Formula & Symmetry & Method & Result \\
\hline
WC-type vanadium nitride(10$\bar{1}$1) & P$\bar{6}$m2 & r2SCAN & E$_{surf}$ 3.28 J/m² \\
IrAl$_{5}$As$_{4}$Te$_{2}$ & P4$_{2}$/mmc & r2SCAN & magnetization M 0.00 μ_B/atom \\